Simulation summary

| Formula | Symmetry | Case | Method | Substitution energy E_sub [eV] |
|---|---|---|---|---|
| Rb2MgCdF6 | P4/mmm | O substituting for F (next to 2 Cd), 1 in 18 | DFT-HSE06 | 3.9 |
| tetragonal Sr2CoAuN | P4/mmm | point defect Ag_Au, 1 in 6 | DFT-r2SCAN | 1.1 |